Computed values

CCH₂CHC* → CCHCHC* + H* on Rh(211) by rev-vdW-DF2 → C-H distance in the transition state (breaking bond) 1.41 Å, magnitude of the transition state's imaginary frequency (rigid slab) 700 cm-1, net Bader charge on the adsorbate in the transition state -0.67 e, zero-point correction to the forward barrier -0.18 eV
the reaction cyclo[C(C(CH)(CH2))CH(O)CHC(C)CHCH]* → cyclo[C(C(C)(CH2))CH(O)CHC(C)CHCH]* + H* on Ru(0001) by rev-vdW-DF2 → C-H distance in the transition state (breaking bond) 1.57 Å, magnitude of the transition state's imaginary frequency (rigid slab) 854 cm-1, net Bader charge on the adsorbate in the transition state -1.75 e, zero-point correction to the forward barrier -0.10 eV
CH₃CHC(C)O* → CH₂CHC(C)O* + H* on Mo(321) by rev-vdW-DF2 → C-H distance in the transition state (breaking bond) 1.59 Å, magnitude of the transition state's imaginary frequency (rigid slab) 822 cm-1, net Bader charge on the adsorbate in the transition state -1.95 e, zero-point correction to the forward barrier -0.15 eV